Simulation summary

Compound  Case  Method  Remark  Result
amorphous In-Ga-Zn-O (In:Ga:Zn = 2:3:1)  O atom (bonded to 2 In, 1 Ga and 1 Zn; 2.83 Å from the defect) at interstitial H (charge -1; as H on metal; nearest metals Zn at 1.6 Å, Zn at 1.8 Å, In at 2.6 Å, Ga at 3.1 Å and Ga at 3.4 Å)  r2SCAN  not checked against measurements; a learned potential made the glass; usually not the lowest form at this charge; includes a lasting rearrangement of the glass; without the cell's charged background, about 0.2 eV higher per unit of positive charge; with the core hole its sign may differ  initial-state O 1s binding-energy shift (relative to its element's mean in the defect-free film) -0.45 eV; initial-state O 1s binding-energy shift (relative to the same atom without the defect) -0.05 eV
the reactant complex of the gas-phase protolysis Co(tmeda)Cl2 + (CH3)3CNH2 → Co((CH3)3CNH)(tmeda)Cl + HCl  quartet; tmeda: tetramethylethylenediamine  ωB97M-V//ωB97X-D3(BJ)  not checked against measurements  enthalpy at 298 K relative to the separated reactants -58.2 kJ/mol
Pd atom migration along the coincidence-matched Cu(111)/TiN(111) heterointerface with N-terminated TiN  matched at 4:3 surface cells, rotated by 30°, TiN strained by -2.4% and -2.4%  RPBE  the same calculation in r2SCAN missed its lab check; an idealized interface  segregation energy from its most stable site in bulk Cu (negative if bound) -0.03 eV
solution-phase reaction Br2 + AlCl2(AsH2)(H2O) → AsH2Br + AlBrCl2(H2O) (solvent: water)  undissociated molecules at 1 mol/L in pure water, no explicit solvent  ωB97M-V/C-PCM//B3LYP-D4  checked against only a few measurements  Gibbs energy of reaction at 25 °C -240.1 kJ/mol